{"formula": "F-covered Si(111) with one adatom bound to each topmost Si", "case": "etch step (*Si)3SiF + H2O(g) → (*Si)3Si(OH) + HF(g) (H2O replacing F), 1.15 nm² cell", "xc": "HSE06-D3(BJ)//r²SCAN+rVV10", "remark": "not checked against measurements", "adsorption energy before reaction (negative if bound) [eV]": -0.18, "reaction energy (from the separated reactants to the separated products) [eV]": 0.22, "reaction energy (from the separated reactants to the adsorbed products, before desorption) [eV]": 0.05, "desorption energy of the gaseous product [eV]": 0.17}
{"formula": "amorphous SiO2 bearing 2.1 trimethylsiloxy groups and 2.1 OH groups per nm²", "case": "etch step (*O)3Si(OH) + HF(g) → (*O)2SiF(OH) + *OH (HF breaking the Si-O back bond), at the Si that starts bonded to O at 1.60, O at 1.61, O at 1.62 and O at 1.65 Å, whose 1.60 Å bond breaks, 1.45 nm² cell", "xc": "HSE06-D3(BJ)//r²SCAN+rVV10 with a CCSD(T) cluster correction", "remark": "not checked against measurements; one patch of a glass that a learned potential made; one site of one small amorphous model", "adsorption energy before reaction (negative if bound) [eV]": -0.38, "reaction energy (from the separated reactants to the product) [eV]": 0.62}